Calculated properties

crystal & space group & functional & result \\
\hline
Ca2Pd2Pt6P & Amm2 & r²SCAN & density of states at the Fermi level 0.40 per eV per atom \\
Y2Se & P-3m1 & r2SCAN+rVV10 & closest Y–Se contact distance 2.88 angstrom \\